At the HSE06+D3 level, Al2SnTe in I-42d shows a formation energy of -0.10 eV per atom.

At the r²SCAN level, MgHf2 in I4/mmm shows a formation energy of 0.01 eV per atom.

According to PBE0, SrHfGeO5 in C2/c, monoclinic has a formation energy of -2.89 eV per atom.

At the r²SCAN level, Ba2CuIrO6 in I4/m, tetragonal shows a formation energy of -1.79 eV per atom.